{"compound": "ZnIn2Se4", "space_group": "I-4", "system": "Hf substituting for In (site 1 of 2), under -1% of biaxial strain in the (001) plane, 10% Hf", "method": "HSE", "remark": "doubtful", "net spin magnetisation per cell [μ_B]": 0.999, "maximum atom-resolved spin moment [μ_B]": 0.021}
{"compound": "In2GaAlO6", "space_group": "R3", "system": "neutral In vacancy (site 1 of 2), cell size N_atoms = 40", "method": "GGA-PBE", "net spin magnetisation per cell [μ_B]": 2.999, "maximum atom-resolved spin moment [μ_B]": 0.413}
{"compound": "WMoTe4", "space_group": "P-6m2", "system": "substitutional vanadium impurity at the W site, substituted fraction x = 1/4", "method": "GGA-PBEsol", "remark": "doubtful: the moment doesn't fit the electron count, so bands are partly filled on this k-mesh", "net spin magnetisation per cell [μ_B]": 0.590, "maximum atom-resolved spin moment [μ_B]": 0.485}
{"compound": "CaZnC2O6", "space_group": "R-3", "system": "Al substituting for C, 1 in 8", "method": "GGA-PBEsol", "net spin magnetisation per cell [μ_B]": 1, "maximum atom-resolved spin moment [μ_B]": 0.129}
{"compound": "Ga5P2As3", "space_group": "Cm", "system": "neutral As-on-Ga antisite (site 3 of 5), cell size N_atoms = 30", "method": "DFT-LDA", "net spin magnetisation per cell [μ_B]": 0.000, "maximum atom-resolved spin moment [μ_B]": 0.000}
{"compound": "kyanite (Al2SiO5)", "system": "neutral Al-on-Si antisite (site 1 of 2), cell size N_atoms = 32", "method": "GGA-PBEsol", "net spin magnetisation per cell [μ_B]": 0.986, "maximum atom-resolved spin moment [μ_B]": 0.181}
{"compound": "SnGe2N4", "space_group": "P21/m", "system": "neutral Ge vacancy (site 1 of 2), 28-atom cell", "method": "PBE+D3", "net spin magnetisation per cell [μ_B]": 4, "maximum atom-resolved spin moment [μ_B]": 0.900}
{"compound": "HfTi3O8", "space_group": "Amm2", "system": "substitutional F impurity at the O site (site 5 of 6), dopant: F, 12.5%", "method": "GGA-PBEsol", "net spin magnetisation per cell [μ_B]": 1, "maximum atom-resolved spin moment [μ_B]": 0.329}
{"compound": "MgAl7P8", "space_group": "P-4m2", "system": "well-separated dopants", "method": "GGA-PBE", "remark": "doubtful: the moment doesn't fit the electron count, so bands are partly filled on this k-mesh", "net spin magnetisation per cell [μ_B]": 0.848, "maximum atom-resolved spin moment [μ_B]": 0.046}
{"compound": "B2 CsCl", "system": "neutral native Cs interstitial, cell size N_atoms = 32", "method": "PBE+D3(BJ)", "net spin magnetisation per cell [μ_B]": 1, "maximum atom-resolved spin moment [μ_B]": 0.455}
{"compound": "GeS2", "space_group": "Ibam", "system": "In substituting for Ge, under -2.4% of biaxial strain in the (001) plane, 1 in 12", "method": "PBE0", "remark": "doubtful", "net spin magnetisation per cell [μ_B]": 0.500, "maximum atom-resolved spin moment [μ_B]": 0.123}
{"compound": "Sr2NiTeO6", "space_group": "I4/m", "system": "La substituting for Sr, 1 in 10", "method": "GGA-PBE", "remark": "not the ground state", "net spin magnetisation per cell [μ_B]": 9, "maximum atom-resolved spin moment [μ_B]": 1.463}
{"compound": "Na2Li2Ba3SrH12", "space_group": "P-4m2", "system": "neutral Ba-on-Na antisite, 40-atom cell", "method": "DFT-LDA", "remark": "doubtful", "net spin magnetisation per cell [μ_B]": 0.041, "maximum atom-resolved spin moment [μ_B]": 0.002}
{"compound": "willemite-II Si3N4", "space_group": "I-43d", "system": "substitutional C impurity at the N site, substituted fraction x = 1/16", "method": "mBJ", "net spin magnetisation per cell [μ_B]": 1, "maximum atom-resolved spin moment [μ_B]": 0.411}
{"compound": "Hf2ZrSe6", "space_group": "P-3m1", "system": "Cl substituting for Se (site 2 of 3), 1 in 24", "method": "PBE+D3(BJ)", "remark": "doubtful", "net spin magnetisation per cell [μ_B]": 0.333, "maximum atom-resolved spin moment [μ_B]": 0.047}
{"compound": "Sb2Te3", "system": "neutral Te-on-Sb antisite in a sheet, cell size N_atoms = 35", "method": "LAK", "remark": "doubtful", "net spin magnetisation per cell [μ_B]": 0.500, "maximum atom-resolved spin moment [μ_B]": 0.083}